DFT results

PBEsol gives tetragonal Sr₂HFCl₂ (P4̄m2) a formation energy of -2.48 eV/atom.

r²SCAN+SOC predicts that tetragonal TiAg₂Sb (P4/mmm) has a formation energy of -0.09 eV/atom.

HSE06 predicts that monoclinic ordered Mg₀.₇₅Hg₀.₂₅S₀.₇₅Se₀.₂₅ (Cm) has a formation energy of -1.21 eV/atom.

PBEsol predicts that tetragonal MnPt₇ (I4/mmm) has a formation energy of -0.16 eV/atom.

MACE-MPA-0+D3(BJ) (machine-learned potential) gives monoclinic TiSnPt₂S₇Te (Cm) a formation energy of -0.62 eV/atom.

WC gives tetragonal LaHf₂Al₄ (I4/mmm) a formation energy of -0.36 eV/atom.

r2SCAN gives Ti2Rh6B (Fm-3m) a formation energy of -0.73 eV/atom.

vdW-DF3-opt1 gives monoclinic Ag₃CuIn₂ (Pm) a formation energy of 0.00 eV/atom.

PET-MAD-S 1.6+D3(BJ) (machine-learned potential) gives In2Ga6Se7S (P3m1) a formation energy of -0.68 eV/atom.

vdW-DF-C09 gives tetragonal BaZn₂AgGe (I4mm) (remark: doubtful: it includes the strain energy of another functional's geometry) a formation energy of -0.32 eV/atom.

PBEsol gives Sr2AuCoSi2 (P-4m2) (remark: not the ground state) a formation energy of -0.40 eV/atom.

r2SCAN predicts that rhombohedral ordered Cd₀.₅Hg₀.₅S₀.₂₅Te₀.₇₅ (R3m) has a formation energy of -0.37 eV/atom.